{"formula": "C6H3Li2N3O7 (1 0 -1) surface", "sg": "P21", "case": "terminated by H (out of LiH), with H (out of NH), CO (out of LiCO2N), CH, half a layer of O, LiON (out of LiCO2N), C, O, N (out of NH), CON, Li (out of LiH) and O beneath, from the bulk band edges", "xc": "HSE06 hybrid DFT", "valence band maximum below the vacuum level [eV]": 7.60}
{"formula": "KAlSiO4 (11-20) surface", "sg": "P31c", "case": "O-terminated, with O and KAlSiO beneath, from the bulk band edges", "xc": "r2SCAN meta-GGA", "valence band maximum below the vacuum level [eV]": 7.54}
{"formula": "3R-copper gallium oxide (11-20) surface", "case": "CuGaO2-terminated, with CuGaO2 beneath, from the bulk band edges", "xc": "r2SCAN meta-GGA", "valence band maximum below the vacuum level [eV]": 4.76}
{"formula": "Ba2SrTeO6 (2 0 -1) surface", "sg": "C2/m", "case": "terminated by half a layer of Sr, with BaO2 beneath, from the bulk band edges", "xc": "HSE06 hybrid DFT", "valence band maximum below the vacuum level [eV]": 4.01}
{"formula": "HfGeO4", "sg": "I41/a", "case": "(101) surface, ending in HfO over O, from the bulk band edges", "xc": "r2SCAN meta-GGA", "valence band maximum below the vacuum level [eV]": 6.94}
{"formula": "rubidium hypophosphite (2 1 0) surface", "sg": "Pnma", "case": "H-terminated, with O beneath, from the bulk band edges", "xc": "r2SCAN meta-GGA", "valence band maximum below the vacuum level [eV]": 6.38}
{"formula": "Ba2ZrVO6 (1 1 0) surface", "sg": "I4/mmm", "case": "ZrVO4-terminated, with Ba2O2 beneath, from the bulk band edges", "xc": "r2SCAN+U", "valence band maximum below the vacuum level [eV]": 5.18}
{"formula": "Sr6Ni5O15 (11-20) surface", "sg": "R32", "case": "terminated by 2 Sr, with SrO2 beneath, from the bulk band edges", "xc": "HSE06 hybrid DFT", "valence band maximum below the vacuum level [eV]": 4.13}
{"formula": "CoAs2O6", "sg": "P-31m", "case": "(10-11) surface, ending in O over O and As, from the bulk band edges", "xc": "HSE06 hybrid DFT", "valence band maximum below the vacuum level [eV]": 8.55}
{"formula": "sodium tetrabromogallate (1 0 0) surface", "sg": "Pnma", "case": "terminated by 2 Br, with Na beneath, from the bulk band edges", "xc": "HSE06 hybrid DFT", "valence band maximum below the vacuum level [eV]": 7.68}
{"formula": "KTi2H2F11 (1 1 0) surface", "sg": "P-1", "case": "terminated by F (out of 3 F), with H, F, 2 F (out of 3 F) and K beneath, from the bulk band edges", "xc": "HSE06 hybrid DFT", "valence band maximum below the vacuum level [eV]": 11.20}
{"formula": "YMnAlO5 (0 1 0) surface", "sg": "Pbam", "case": "terminated by half a layer of Y, with half a layer of O, half a layer of O, half a layer of Y and Al beneath, from the bulk band edges", "xc": "HSE06 hybrid DFT", "valence band maximum below the vacuum level [eV]": 6.58}
{"formula": "BaGa2O3S (1 1 0) surface", "sg": "Imm2", "case": "S-terminated, with GaO beneath, from the bulk band edges", "xc": "HSE06 hybrid DFT", "valence band maximum below the vacuum level [eV]": 7.46}
{"formula": "InGa7As8 (1 1 0) surface", "sg": "F-43m", "case": "InGa3As4-terminated, with Ga4As4 beneath, from the bulk band edges", "xc": "HSE06 hybrid DFT", "valence band maximum below the vacuum level [eV]": 5.22}
{"formula": "Cu2ZnSiSe2S2", "sg": "C2", "case": "(110) surface, ending in half a plane of Zn over Se, from the bulk band edges", "xc": "r2SCAN meta-GGA", "valence band maximum below the vacuum level [eV]": 4.99}
{"formula": "6H-zinc selenide (10-10) surface", "case": "terminated by half a layer of ZnSe, with ZnSe beneath, from the bulk band edges", "measured": "ZnSe (F-43m): ionisation energy 6.82 eV (vacuum-cleaved surface)", "xc": "HSE06 hybrid DFT", "valence band maximum below the vacuum level [eV]": 6.38}